Computed values

3C-SiC in F-43m, Br on C's site, charge +3, no free-carrier scattering
functional: HSE06 (partly with r2SCAN force constants) + T-matrix and Boltzmann transport
remark: the same calculation in r2SCAN missed its lab check on dopants that give free carriers; the defect's scattering is probably a little low; may not be converged in the phonon mesh; from a small supercell, whose images affect the defect strongly
threshold defect concentration (lowering the lattice thermal conductivity at 300 K by 10%): 1.9e+18 cm⁻³
threshold defect concentration (lowering the lattice thermal conductivity at 300 K by 50%): 4.5e+19 cm⁻³